Simulation summary

| compound | case | theory | remark | result |
|---|---|---|---|---|
| regular O atom near the interface of amorphous Al2O3 on ZnO(11-20) | 1.3 Å into the amorphous Al2O3 from interface 2, total charge +1, reaction: O-H → H on another O, sought towards the channel's middle | r2SCAN + transition-state theory with a kT/h prefactor | one path at one site in one model; not checked against measurements | log10 of the ZPE-corrected reverse rate constant in s⁻¹ at 125 °C 8.0; log10 of the ZPE-corrected reverse rate constant in s⁻¹ at 400 °C 10.2 |
| Mo_Si defect in the topmost plane of the Si-terminated (110) surface of Mo3Si | - | rev-vdW-DF2 | - | Mo height above the topmost atoms of the clean surface 0.17 Å; distance of Mo from the ideal lattice position 0.23 Å; nearest Mo–Mo distance for the Mo atom 2.56 Å; net Bader charge of Mo -0.11 e; largest shift in a host atom's position 0.10 Å |
| the gas-phase dissociation Ta(allyl)Cl4⁺ (rearranged) → Ta(allyl)Cl3 + Cl⁺ | - | ωB97M-V//ωB97X-D3(BJ) | not checked against measurements | 0 K dissociation energy 7.87 eV |
| amorphous SiO2 with 4.1 OH per nm² | tricarbonyl(trimethylenemethane)ruthenium adsorbed on a full inhibitor layer of 1,3-dimethylimidazol-2-ylidene (bound by IMe + H* → C5H9N2*; 0.7 per nm²), 1.45 nm² cell | HSE06-D3(BJ)//r2SCAN+rVV10 | not checked against measurements; one patch of a glass that a learned potential made; the slab has a lower form | non-dissociative adsorption energy (negative if bound) -0.73 eV |